DFT results

PBEsol predicts that the Rh2Pt (100) surface (#139) (6.8 Å thick film) has a workfunction of 4.89 eV.

r²SCAN predicts that Pt incorporated on the Ti sublattice (PtTi) in rhombohedral BaTiO3 (1 in every 9 substituted) has a lattice parameter along the a axis of 5.673 Å, a cell parameter along the c axis of 6.968 Å, a mean dopant–neighbour distance over the 6 closest atoms of 2.038 Å and a ΔV_atom/V_atom of -0.618 %.

HSE06 predicts that Hf2AgZn2 (P4/mbm) has a theoretical band gap of 0.00 eV.

HSE06 gives Br substituting for Cl in La5Sn3Cl (P63/mcm) (1 in 4) a density of states N(E) averaged over approximately EF ± 0.4 eV of 0.629 states/eV per atom.

PBEsol gives Li substituting for Cu in TiCoPtCu (Pmmm) (1 in 8) a lattice parameter along the a axis of 3.494 Å, a unit cell dimension b of 3.710 Å, a cell parameter along the c axis of 3.914 Å, a mean dopant–neighbour distance over the 12 closest atoms of 2.625 Å and a ΔV_atom/V_atom of -0.088 %.

HSE06 predicts that Cl substituting for S in a sheet of YSI (1 in 12) (remark: doubtful) has a workfunction of 3.69 eV.

r²SCAN gives Ag incorporated on the Mn sublattice (AgMn) in orthorhombic MnAl6 (1 in every 6 substituted) a lattice parameter along the a axis of 7.470 Å, a unit cell dimension b of 6.472 Å, a cell parameter along the c axis of 8.805 Å, a mean dopant–neighbour distance over the 10 closest atoms of 2.672 Å and a ΔV_atom/V_atom of 1.723 %.

HSE06 gives a neutral Ni vacancy (VNi) (site 1 of 2) in Ni3Ag3Sn2 (#25) (supercell size: 32 atoms, reference: pure elements) (remark: doubtful: it includes the strain energy of another functional's geometry) a defect formation enthalpy ΔHf of 0.32 eV.

PBEsol gives Ba2PtSi (#160) a mean atomic volume of 35.5 A^3/atom.

DD-RSH-CAM predicts that CsRbHgTe (#216) has a theoretical widest DOS gap near the Fermi level EF of 2.879 eV and a theoretical energy separation between the highest filled and lowest empty states of 2.879 eV.

r²SCAN gives a (111)-cut slab of EuPd3 (around 7 angstroms thick, outermost europium swapped out for yttrium) a density of states N(E) averaged over approximately EF ± 0.2 eV of 0.535 states/eV per atom, a spin polarization near EF of 35.13 % and a max. atomic spin moment ms of 6.477 Bohr magnetons.

HSE06 predicts that Cu2CdSnSSe3 (#8) (remark: doubtful) has a theoretical widest DOS gap near the Fermi level EF of 0.742 eV.

HSE06 predicts that P substituting for S in HgGe2S2 (R-3m) (1 in 14) (remark: doubtful: it includes the strain energy of another functional's geometry) has a substitution energy E_sub of 0.48 eV.

r2SCAN+D3(BJ) gives Sc3InS6 (R3) a theoretical widest DOS gap near the Fermi level EF of 1.798 eV and a theoretical energy separation between the highest filled and lowest empty states of 1.798 eV.

r²SCAN gives NaLiBa2Nb4O12 (#139) (remark: doubtful: two programs disagree under PBEsol) an average distance from each atom to its closest neighbor of 2.161 Å.

HSE06 gives the (010) surface of WSi3C4 (Cm) (4.6 Å film) (remark: doubtful: this k-mesh is coarse for a metal) an electron affinity (EA) of 4.50 eV.

HSE06 predicts that ordered Ba0.5Ca0.5O (#123) has a Debye temperature ΘD from the average sound velocity of 403.5 K.

EV93 predicts that the KNaTeBr6 (11-20) surface (#149) (11.0 Å thick film) has an IP of 5.83 eV.

r2SCAN+SOC predicts that a neutral P interstitial (P_i) in FrKAu4P2 (#119) (supercell size: 32 atoms, reference: pure elements) (remark: doubtful: it includes the strain energy of another functional's geometry) has a defect formation enthalpy ΔHf of 1.87 eV.

HSEsol gives the (010) surface of Mn2Ag2AlS6 (C2/m) (10.1 Å film) an IP of 5.89 eV.

BEEF-vdW gives the Fe4Ni (10-11) surface (#166) (6.3 Å thick film) a workfunction of 4.51 eV.

OFR2 predicts that a neutral N interstitial in Au3In (Pm-3m) (32-atom cell, Au-rich) (remark: doubtful: it includes the strain energy of another functional's geometry) has a defect formation enthalpy ΔHf of 2.04 eV.

r²SCAN gives RbAlS2 (C2/c) an onset of the high-absorption region (α ≥ 10/μm) of 5.050 eV, a reflectance at 589 nm of 10.74 %, an index of refraction at 589 nm of 1.975, an optical constant k at λ = 589 nm of 0.000, an index of refraction at 193 nm of 2.732 and an optical constant k at λ = 193 nm of 1.051.

PBEsol gives Ni substituting for V (site 1 of 2) in MnV2ZrO6 (R3) (1 in 8) (remark: doubtful: the moment doesn't fit the electron count, so bands are partly filled on this k-mesh) a net spin magnetic moment per cell of 5.5 Bohr magnetons and a max. atomic spin moment ms of 4.026 Bohr magnetons.